First-principles data

When an ordered monolayer of the carboxylic acid C13H26O2 (R-COOH → RCOO* + ½ H2, R = dodecyl) on bare Cu(111) (5.21 molecules per nm², 2 per cell) is calculated with r2SCAN+rVV10 on rev-vdW-DF2 geometries (remark: this kind of calculation missed its lab check; such changes were mostly too negative), the change in work function on coating is -1.10 eV.